PBE gives B1 chromium nitride (-3% axial strain in the [111] direction) (remark: not the ground state; doubtful) an energy relative to the unstrained cell of 5.741 meV/atom.

PBE gives SnTi2Pb3O9 (Cm) (-3% axial strain in the [001] direction) an energy relative to the unstrained cell of 3.944 meV/atom and a uniaxial stress, positive in tension of -2.640 GPa.

r2SCAN gives zinc blende SiGe (shear strain of +5.4% between the [110] and [001] directions) an energy relative to the unstrained cell of 14.93 meV/atom and a shear stress of 4.153 GPa.

rigid-ion Morse (force field) predicts that wurtzite magnesium oxide (P63mc) (+2% (10-10) biaxial strain, out-of-plane dimension fixed) has an energy relative to the unstrained cell of 7.066 meV/atom and a mean in-plane stress, positive in tension of 4.516 GPa.

LDA predicts that ZrMoSe4 (P-6m2) (+2% (0001) biaxial strain, out-of-plane dimension fixed) has an energy relative to the unstrained cell of 10.52 meV/atom and a mean in-plane stress, positive in tension of 3.678 GPa.

PBE predicts that ZnHgSe2 (P3m1) (biaxial ε_∥ = -0.8%, (10-10) plane) has an energy relative to the unstrained cell of 0.997 meV/atom and a mean in-plane stress, positive in tension of -0.627 GPa.

MACE-MPA-0 (machine-learned potential) predicts that Ti3ZrSi2Ge2 (Pm) (biaxial ε_∥ = +1.6%, (010) plane) has an energy relative to the unstrained cell of 6.680 meV/atom and a mean in-plane stress, positive in tension of 4.032 GPa.

TPSS predicts that Sc6YN7 (C2/m) (biaxial ε_∥ = -1%, (010) plane) has an energy relative to the unstrained cell of 4.062 meV/atom and a mean in-plane stress, positive in tension of -4.693 GPa.

PET-OMat-S (machine-learned potential) predicts that zinc-blende GaP (F-43m) (-1% biaxial strain in the (001) plane) has an energy relative to the unstrained cell of 1.805 meV/atom and a mean in-plane stress, positive in tension of -1.372 GPa.

MACE-MPA-0 (machine-learned potential) gives Al4PAs3 (Amm2) (-2.4% biaxial strain in the (001) plane) an energy relative to the unstrained cell of 8.261 meV/atom and a mean in-plane stress, positive in tension of -2.427 GPa.

PBE gives Na5AgF6 (P2/m) (+2.4% uniaxial strain along [100]) an energy relative to the unstrained cell of 1.237 meV/atom and a uniaxial stress, positive in tension of 1.403 GPa.

PET-MAD-S 1.6 (machine-learned potential) gives Ti2ZrPb3O9 (Pmm2) (+2% (100) biaxial strain, out-of-plane dimension fixed) an energy relative to the unstrained cell of 7.145 meV/atom and a mean in-plane stress, positive in tension of 3.937 GPa.

PET-MAD-S 1.6 (machine-learned potential) predicts that Ti7CN6 (R-3m) (uniaxially strained by -3.6% along [1-100], zero transverse strain) has an energy relative to the unstrained cell of 18.97 meV/atom and a uniaxial stress, positive in tension of -18.11 GPa.

MACE-MPA-0 (machine-learned potential) predicts that IrPtNi2Si4 (Pm) (-2% biaxial strain in the (100) plane) has an energy relative to the unstrained cell of 9.282 meV/atom and a mean in-plane stress, positive in tension of -5.567 GPa.

PBEsol predicts that YLuO3 (P3m1) (-1% axial strain in the [11-20] direction) has an energy relative to the unstrained cell of 0.260 meV/atom and a uniaxial stress, positive in tension of -0.648 GPa.

PET-OMAD-S (machine-learned potential) gives ZnMgO2 (P-6m2) (uniaxially strained by +1.6% along [0001], zero transverse strain) an energy relative to the unstrained cell of 1.878 meV/atom and a uniaxial stress, positive in tension of 3.241 GPa.